Calculated properties

Formula, Symmetry, System, Theory, Remark, Isotropic ¹³C hyperfine coupling a [MHz], Axial ¹³C hyperfine coupling b (A∥ = a + 2b) [MHz]
4H-carborundum, "P6_3mc, #186", "defect pair of carbon-site nitrogen and an oxygen interstitial defect, 4H polytype, charge 0, spin 1/2, on the quasi-cubic site of C, about Cs symmetry, nucleus: C with 4 Si at 1.85 to 1.88 Å, 1.85 Å from the atom with the most spin, mean of 2 alike", r2SCAN on HSE06 geometries, this charge is never the stable one; in a test radical the isotropic part was over 25% off the all-electron value, 33.4, 2.63